DFT results

PBEsol run on Fe3Co3Ga2 in Pmmm, neutral Ga-on-Fe antisite (next to 6 Co and 2 Fe), 32-atom cell finished: density of states within about 0.4 eV of the Fermi level = 0.768 states/eV per atom, spin polarisation near the Fermi level = -10.99 %, net spin moment of the cell = 33.39 μB, largest spin moment on one atom = 2.690 μB
WC run on Mg8Bi in I4/mmm, (100) surface, 9.7 Å film finished: density of states within about 0.2 eV of the Fermi level = 0.438 states/eV per atom
r2SCAN-L run on Y3AlSe2 in Immm finished: density of states within about 0.2 eV of the Fermi level = 0.219 states/eV per atom
LDA run on ScK2SbTe4 in P2/m (remark: doubtful) finished: mean electron mass = 0.19 m_e
LDA run on AlTiLaGe2 in I-4m2 finished: density of states within about 0.4 eV of the Fermi level = 0.799 states/eV per atom
r²SCAN run on Pt8Sc2As in P4/mmm, neutral Pt vacancy defect (site 2 of 3), 33-site supercell finished: density of states within about 0.4 eV of the Fermi level = 0.364 states/eV per atom
AM05 run on Rb2TeO2F4 in I4/m, Ba-on-Rb substitution, on 1 of 8 sublattice sites finished: computed widest gap near the Fermi level = 3.112 eV, computed gap between filled and empty levels = 0.000 eV
SevenNet-l3i5 (machine-learned potential) run on Cu2IrMg3 in P-3m1 finished: volume = 15.3 Å³/atom
r²SCAN run on (100)-oriented Ti3WC4 surface in I4/mmm, 10.7 Å thick layer finished: work function = 3.84 eV
PET-OMat-S+D3(BJ) (machine-learned potential) run on PbIn2HgICl3 in Cm finished: bulk modulus = 18 GPa
PBEsol run on Ru4TiGe3 in I4/mmm finished: volume = 13.5 Å³/atom
LDA (VWN) run on GaCuY2 in Fm-3m finished: density of states within about 0.2 eV of the Fermi level = 0.812 states/eV per atom, mean Fermi velocity = 2.325 10⁵ m/s